First-principles data

crystal, symmetry, functional, result
BaBiO₂F, P2₁/m, DFT (r2SCAN), effective mass of electrons at an angle of 10° to the crystallographic a axis 1.1 m_e; effective mass of electrons along the crystallographic b axis 1.3 m_e; electron effective mass at 10° from the normal to the ab plane 3.1 m_e
Mn3V2O8, I-4, r2SCAN+U, in-plane electron effective mass m*ab 18 m_e
MnSb₄Se₇, Cm, r2SCAN+rVV10, effective mass of electrons along the crystallographic b axis 0.13 m_e; me*[100] 0.17 m_e; effective mass of electrons along the ab-plane normal 14 m_e
TlAg₂YBr₆ (thallium silver yttrium bromide), R3, r2SCAN+rVV10, in-plane electron effective mass m*ab 0.62 m_e; me*[001] 0.57 m_e
Cs₂Ag₂ThS₄ (cesium silver thorium sulfide), C2/m, r2SCAN+rVV10, effective electron mass at 11° to the c direction 0.56 m_e; effective mass of electrons along the crystallographic b axis 0.57 m_e; CB effective mass me* at 11° from the a* direction 2.2 m_e
K₃Ca(CO₃)(PO₄), P2₁/m, DFT (r2SCAN), effective mass of electrons along the crystallographic b axis 0.53 m_e; effective mass of electrons at an angle of 2° to the crystallographic a axis 0.63 m_e; electron effective mass at 2° from the normal to the ab plane 0.79 m_e
magnesium orthotellurate, R3, DFT (r2SCAN), in-plane electron effective mass m*ab 0.49 m_e; me*[001] 0.47 m_e
Sr₂ZrF₈ (strontium zirconium fluoride), I4̄2m, DFT (r2SCAN), in-plane electron effective mass m*ab 8.4 m_e; me*[001] 7.2 m_e